Calculated properties

We ran r2SCAN+rVV10 on the 193Ir Mössbauer spectrum of NiIrTe4 [P2/m] and found that its Ir Mössbauer isomer shift with respect to iridium metal is -0.52 mm/s.
When Ir-193 Mossbauer data on ScIrAl2 [Cmcm] is calculated with r2SCAN, the Ir Mössbauer isomer shift with respect to iridium metal is 1.38 mm/s.